InAlAsSb in R3m, neutral Al-on-In antisite, 28-atom cell by r2SCAN meta-GGA -> calculated largest energy gap near the Fermi level 0.276 eV, calculated electronic gap between occupied and empty levels 0.276 eV
orthorhombic Ti2NbHfO8 in Cmm2 by DFT (PBEsol) -> cell parameter a 6.623 Å, unit cell dimension b 6.696 Å, c 6.082 Å, ρ 6.096 g/cm^3, ⟨dNN⟩ 1.977 Å, mean separation ⟨d⟩ between niobium and its 6 closest neighbors 2.002 Å
monoclinic SnTaS4 in P2/m by PBE+D3(BJ) -> mean atomic volume 21 Å³ per atom
TiSn3S8 in R-3m, I substituting for S (next to 3 Sn), 6.25% I by DFT (PBE) -> calculated largest energy gap near the Fermi level 0.296 eV, calculated electronic gap between occupied and empty levels 0.000 eV
GaLi2, slab model of the (010) surface, ca. 9 Å thick by DFT (PBE) -> calculated electronic band gap 0.0 eV
ordered Hf0.25Zr0.75S0.5SeTe0.5, 2D sheet by PET-OMAD-S (machine-learned potential) -> E_f -1.3 eV atom⁻¹
alpha-quartz silicon dioxide by B3LYP -> calculated largest energy gap near the Fermi level 7.778 eV, calculated electronic gap between occupied and empty levels 7.778 eV [lab value: band gap = 9.0 eV (quartz, approximate)]
monoclinic GeSiN2O in Cm, Si-site Ga, 1/6 substitution by PET-OMat-S (machine-learned potential) -> substitution energy 3.2 eV